According to r2SCAN, a Zn atom (bonded to 4 O; 3.01 Å from the defect) at interstitial H (charge -1; as H on metal; nearest metals In at 1.8 Å, In at 1.9 Å, Zn at 2.8 Å, Zn at 3.0 Å and Zn at 3.3 Å) in low-density amorphous structure of InGaZnO<sub>4</sub> at 5.24 grams per cubic centimetre (remark: such values missed their lab check; a learned potential made the glass; usually not the lowest form at this charge; includes a lasting rearrangement of the glass) has a ⁶⁷Zn quadrupole coupling constant (C_Q) of -43.8 MHz and a quadrupolar asymmetry of 0.80.